crystal & case & theory & remark & segregation energy, E$_{seg}$, with the solute at an interstitial site in bulk CoSi$_{2}$ as reference (negative for attraction) [eV] \\
\hline
interstitial B at the Σ3 (112)[1-10] symmetric tilt grain boundary in fluorite CoSi2 & ground-state interstitial site, Γ = 1/1.04 atoms/nm² & r2SCAN & not checked against measurements & -1.50 \\